Calculated properties

HSE12s gives a neutral Se vacancy in CuAl2Se4 (P-42m) (28-atom cell) a N(E) within ~0.4 eV of E_F of 0.349 states/eV per atom.

HSE06 hybrid DFT predicts that Ga2AlP3 (Pm, no. 6) has a computed max. energy gap near E_F of 2.282 eV and a computed energy gap between occupied and unoccupied states of 2.282 eV.

DFT (PBEsol) predicts that the (0 0 1) surface of CrNi2 (I4/mmm, no. 139) (16.0 Å film) has a surface energy γ of 2.58 J/m².

HSEsol gives the (0 1 0) surface of Ir2Sn3 (C2/c, no. 15) (12.0 Å film) a computed bandgap energy of 0.00 eV.